First-principles data

In4AlAsP4 in R3m was studied in PBEsol, where its mean electron effective mass equals 0.05 m_e.

Within r²SCAN, HgSO4 in Pmn21 is found to have a lowest optical phonon at the zone centre (negative if imaginary) of 41.35 cm⁻¹.

Al4SiC4 in P63mc was studied in r²SCAN, where its static dielectric constant equals 14.5.

Within PBEsol, zinc-blende CoN is found to have a bulk modulus of 279 GPa.

AlB2N3 in Cmc21 ((001) plane strained biaxially by +1%) was studied in vdW-DF-C09, where its calculated smallest direct gap equals 4.477 eV.

CdHg2ZnTe2S2 in Amm2 was studied in PBEsol, where its shear modulus (Hill average) equals 15.73 GPa, its Young's modulus (Hill average) equals 42.80 GPa, its highest zone-centre vibration of the computed cell equals 260.0 cm⁻¹, its energy of mixing from CdHg2ZnTe4 and CdHg2ZnS4 in the Amm2 structure equals 41.62 meV/atom, its Poisson's ratio (Hill average) equals 0.361 and its longitudinal speed of sound in a polycrystal equals 3.286 km/s.

Within PET-MAD-S 1.6 (machine-learned potential), MgTiF6 in C2/m is found to have a formation energy of -3.79 eV/atom.

Zr2GaC in R3m was studied in PBEsol, where its elastic constant C13 equals 68.48 GPa, its elastic constant C33 equals 237.1 GPa, its elastic constant C44 equals 77.15 GPa, its Drude plasma energy (mean over directions) equals 3.910 eV, its Drude plasma energy (in the basal plane) equals 4.583 eV and its Drude plasma energy (along c) equals 1.960 eV.